Calculated properties

formula  system  functional  remark  energy relative to AbC AbbA stacking [meV per unit cell]  interlayer separation measured between the facing planes of atoms [Å]  electrostatic potential difference (vacuum above minus vacuum below) [mV]
bilayer of GaSe-type GaInS2 (S-Ga-In-S from the bottom) on ZrS2 midway between AbC AbbA and AbC BccB stacking  stacking notation starts at the bottom, capitals mark anions, common in-plane lattice imposed on the layers  r2SCAN+rVV10  not checked against measurements  20.43  3.198  -377.0